At the r²SCAN level, triclinic Zr13Mg4O30(1-11) in P-1 shows a surface energy of 1.13 J/m2.

According to r²SCAN, orthorhombic Zn4Te3S(100) in Pmn21 has a surface energy of 0.29 J/m2.

According to r²SCAN, orthorhombic LuLiSiO4(112) in Pnma has a surface energy of 1.27 J/m2.

At the r²SCAN level, the (0001) surface of YGaAl in P63/mmc shows a surface energy of 1.36 J/m2.

At the r²SCAN level, rhombohedral ZrPbO3(11-20) in R3m shows a surface energy of 1.21 J/m2.

According to r²SCAN, the (001) surface of K13Sr6O6 in P4/mmm has a surface energy of 0.07 J/m2.

At the r²SCAN level, the (211) surface of MnCoSi4 in Cmce (no spin) shows a surface energy of 2.06 J/m2.

According to r2SCAN+rVV10, orthorhombic CdAgCsTeSe(111) in Pnma has a surface energy of 0.46 J/m2.

According to r²SCAN, orthorhombic MnBiCa2Te4(100) in Imma has a surface energy of 0.42 J/m2.

At the r2SCAN+rVV10 level, trigonal InSb2O6(0001) in P-31m shows a surface energy of 0.17 J/m2.

At the r²SCAN level, AlB2-type YSi2(11-22) shows a surface energy of 0.66 J/m2.

At the r²SCAN level, cubic Co7Mn(100) in Fm-3m shows a surface energy of 2.36 J/m2.

At the r²SCAN level, hexagonal BeSrSi(20-23) in P63/mmc shows a surface energy of 1.05 J/m2.

According to r²SCAN, trigonal MgSi7C7(01-12) in P3m1 (remark: may be polar) has a surface energy of 2.59 J/m2.

According to r2SCAN+U, orthorhombic NiLiAsO4(010) in Pnma (remark: may be polar) has a surface energy of 1.20 J/m2.

At the r²SCAN level, C15 Mg2La(210) shows a surface energy of 0.95 J/m2.

According to r²SCAN, orthorhombic Zn2AgTlAs2Se6(101) in I222 (remark: perhaps lowered by a distortion) has a surface energy of 0.40 J/m2.

At the r²SCAN level, the (110) surface of WMoSi4 in P4/mmm shows a surface energy of 2.37 J/m2.

According to r²SCAN, hexagonal TiHf2Ba3S9(11-23) in P63/mmc has a surface energy of 0.58 J/m2.

At the r²SCAN level, orthorhombic InCuP4(100) in F222 shows a surface energy of 0.61 J/m2.

According to r2SCAN+rVV10, monoclinic VTlCl6(201) in C2/c (remark: may be polar) has a surface energy of 0.26 J/m2.

At the r²SCAN level, the (10-17) surface of TlPb2LaSnSe4S in R3m shows a surface energy of 0.32 J/m2.

At the r2SCAN+U level, monoclinic Rb5Cu5O12(11-2) in C2/m shows a surface energy of 0.18 J/m2.

According to r²SCAN, tetragonal Zn2Pt4TiHf(112) in P4/mmm has a surface energy of 1.61 J/m2.

According to r2SCAN+rVV10, orthorhombic Ta3Al2CoSr6O18(150) in Immm (non-spin-polarized) has a surface energy of 1.78 J/m2.

At the r2SCAN+rVV10 level, monoclinic Hf3MgS6(001) in C2/m shows a surface energy of 0.60 J/m2.

At the r2SCAN+rVV10 level, tetragonal MgAg2GeTe4(101) in I-4 shows a surface energy of 0.41 J/m2.

According to r²SCAN, orthorhombic CuHfSi(112) in Pnma has a surface energy of 2.01 J/m2.

According to r²SCAN, monoclinic BeWO9P2(110) in P2/c has a surface energy of 0.50 J/m2.

According to r2SCAN+rVV10, the (112) surface of Li2MgSnTe4 in I-4 has a surface energy of 0.48 J/m2.

At the r²SCAN level, the (110) face of TiO2(B) in C2/m shows a surface energy of 0.78 J/m2. Experimentally, TiO2 (rutile, P42/mnm) has a mean surface energy of 2.2 J/m² (calorimetry).

According to r2SCAN+rVV10, triclinic WNb2TiBa2O12(01-1) in P1 has a surface energy of 1.06 J/m2.